Simulation summary

crystal & symmetry & system & functional & remark & result \\
\hline
TaGeTe$_{4}$ & - & Si atom occupying a Ge lattice site (Si$_{\mathrm{Ge}}$) in a sheet, site fraction 1/6 & PBEsol & - & electron work function 4.47 eV \\
BaAgBiS3 & P21/m & (001) surface, 8.8 Å film & HSE06 & - & electron affinity 3.32 eV \\
CaI2 & - & Se substituting for I in a sheet, 1 in 24 & r2SCAN & - & net spin magnetization integrated over the cell 1 Bohr magnetons; largest on-site spin moment 0.662 Bohr magnetons \\
Ir$_{2}$Lu$_{2}$O$_{7}$ & Fd$\bar{3}$m & S atom occupying an O lattice site (S$_{\mathrm{O}}$) (next to 4 Lu), site fraction 1/28 & vdW-DF & doubtful: it includes the strain energy of another functional's geometry & ΔE$_{sub}$ 5.21 eV \\
NbHf$_{5}$B$_{4}$ & P4/m & - & HSE06 & - & average DOS within approximately ±0.4 eV of the Fermi level 0.590 states/eV per atom; enthalpy of mixing ΔH$_{mix}$ from the P4/mbm end members Nb$_{3}$B$_{2}$ and Hf$_{3}$B$_{2}$ -5.599 meV atom⁻¹ \\
Ca4In3 & R-3 & - & r2SCAN & - & average DOS within approximately ±0.4 eV of the Fermi level 0.474 states/eV per atom \\
Rb$_{2}$SeCl$_{6}$ & Fm$\bar{3}$m & W atom occupying a Se lattice site (W$_{\mathrm{Se}}$), site fraction 1/4 & r2SCAN & doubtful: the run may have ended in a false, metastable or unconverged electronic or spin state & theoretical largest gap near E$_{F}$ 1.800 eV; theoretical energy gap between occupied and unoccupied states 0.000 eV \\
Ru2BC3 & Fmm2 & - & RPA@r²SCAN & doubtful: it includes the strain energy of another functional's geometry & enthalpy of mixing ΔH$_{mix}$ from the Pmmn end members RuB$_{2}$ and RuC$_{2}$ 45.75 meV atom⁻¹ \\
CrThS$_{3}$ & Pnma & (001)-oriented surface, 8.8-Å-thick slab & PBEsol & not the ground state & average nearest-neighbour interatomic distance 2.433 angstrom; slab thickness between the outermost nuclei 7.916 angstrom; shortest nearest-neighbor distance 2.290 angstrom \\
φ-In$_{2}$Ag & I4/mcm & vanadium atom occupying an In lattice site, site fraction 1/16 & MACE-MPA-0 (machine-learned potential) & - & ΔE$_{sub}$ 1.42 eV \\
Ga$_{3}$Y$_{7}$N$_{2}$ & P2/m & In atom occupying a Ga lattice site (In$_{\mathrm{Ga}}$) (12-fold site), site fraction 1/6 & HSE06 & - & average DOS within approximately ±0.4 eV of the Fermi level 0.311 states/eV per atom \\
RhTa$_{5}$ & Cmmm & (010)-oriented surface, 20.3-Å-thick slab & r2SCAN & - & specific surface energy 2.98 J m-2 \\
kieserite-type H$_{2}$NiSeO$_{5}$ & - & neutral H vacancy (V$_{\mathrm{H}}$), 36-atom simulation cell & r2SCAN & - & average displacement of first-nearest-neighbor atoms away from the defect site 0.184 angstrom; largest atomic shift in the host crystal 0.268 angstrom \\
Al$_{3}$Ga$_{2}$PtSc$_{3}$ & P$\bar{6}$2m & Zr atom occupying a Sc lattice site (Zr$_{\mathrm{Sc}}$), site fraction 1/9 & r²SCAN+rVV10 & - & ΔE$_{sub}$ 0.22 eV \\
Cr$_{2}$Zr$_{3}$N$_{5}$ & C2/m & (100)-oriented surface, 13.1-Å-thick slab & HSE12s & doubtful: it includes the strain energy of another functional's geometry & specific surface energy 1.81 J m-2 \\
MnSnAgTe$_{3}$ & - & (001) slab, ≈9-Å-thick layer with the outermost Te substituted by Se, indices in the ordered crystal's lattice basis & PBEsol & - & electron work function 4.92 eV \\
Ti3Te4 & C2/m & (110) surface, 3.6 Å film & PBEsol & - & specific surface energy 0.78 J m-2 \\
Sb$_{2}$SeTe$_{2}$ & P2/m & nanosheet, 3-layer & HSE12 & - & electron affinity 4.43 eV \\
Ni4CuRhAl8 & Cmmm & - & r2SCAN & - & ΔH$_{f}$ -0.17 eV atom⁻¹ \\
MnHf$_{6}$AsP & P$\bar{6}$ & - & r2SCAN & - & average DOS within approximately ±0.4 eV of the Fermi level 0.632 states/eV per atom; spin polarisation in the vicinity of the Fermi level -1.66 %; largest on-site spin moment 1.887 Bohr magnetons \\
Ir$_{2}$CaO$_{6}$ & P$\bar{3}$1m & (10$\bar{1}$1)-oriented surface, 13.2-Å-thick slab & PET-OMat-S (machine-learned potential) & - & specific surface energy 0.81 J m-2 \\
AuSrP & P$\bar{6}$m2 & (11$\bar{2}$0)-oriented surface, 4.3-Å-thick slab & r2SCAN & - & specific surface energy 0.87 J m-2 \\
AlCo$_{2}$Ta & Fm$\bar{3}$m & Ni atom occupying a Co lattice site (Ni$_{\mathrm{Co}}$), site fraction 1/16 & r²SCAN+rVV10 & - & average DOS within approximately ±0.4 eV of the Fermi level 0.196 states/eV per atom; spin polarisation in the vicinity of the Fermi level 80.83 %; net spin magnetization integrated over the cell 17 Bohr magnetons; largest on-site spin moment 1.265 Bohr magnetons \\
NiIrScMg & F$\bar{4}$3m & (110)-oriented surface, 8.8-Å-thick slab & PET-OMat-S (machine-learned potential) & - & specific surface energy 1.45 J m-2 \\
Al$_{5}$GaP$_{6}$ & P31m & Si atom occupying a P lattice site (Si$_{\mathrm{P}}$) (site 2 of 3), site fraction 1/18 & r²SCAN+D3(BJ)-ATM & - & theoretical largest gap near E$_{F}$ 1.720 eV; theoretical energy gap between occupied and unoccupied states 0.000 eV \\
Sn$_{2}$Cu$_{2}$InYS$_{6}$ & C2 & - & SOGGA11 & doubtful: it includes the strain energy of another functional's geometry & ΔH$_{f}$ -0.65 eV atom⁻¹ \\
PdMnS$_{2}$ & R$\bar{3}$m & (11$\bar{2}$0)-oriented surface, 9.3-Å-thick slab & r2SCAN & - & theoretical band gap E$_{g}$ 0.00 eV \\
AgTi$_{2}$Zr$_{3}$ & P4/mmm & (110)-oriented surface, 4.3-Å-thick slab & PBEsol+DMFT & - & largest long-lived d-shell local moment in the paramagnetic state 0.144 Bohr magnetons; highest instantaneous on-site magnetic moment of the d electrons 1.659 Bohr magnetons; mass enhancement m*/m 1.073 \\
Al$_{6}$NiTi & C2/m & (010)-oriented surface, 5.9-Å-thick slab & PBEsol & - & average DOS within approximately ±0.2 eV of the Fermi level 0.652 states/eV per atom \\
KNaLiRhH6 & F-43m & - & r2SCAN & - & theoretical band gap E$_{g}$ 3.05 eV \\
Bi$_{3}$SbSeTe$_{5}$ & R3m & S atom occupying a Se lattice site (S$_{\mathrm{Se}}$), site fraction 1/4 & MACE-MPA-0+D3(BJ) (machine-learned potential) & - & ΔE$_{sub}$ 0.02 eV \\
GaZn$_{4}$Ba$_{5}$ & P4/mmm & (101)-oriented surface, 11.7-Å-thick slab & PBEsol & - & specific surface energy 0.66 J m-2 \\